* rhombohedral La₂TeI₂ [R-3m]: r2SCAN+rVV10 mean atoms-in-molecules (AIM) charge on La 1.53 e, mean atoms-in-molecules (AIM) charge on Te -1.61 e, mean atoms-in-molecules (AIM) charge on I -0.72 e
* orthorhombic Y₃Co₃Ni [Cmcm]: DFT (r2SCAN) electronic density of states at the Fermi level N(EF) 0.69 per eV per atom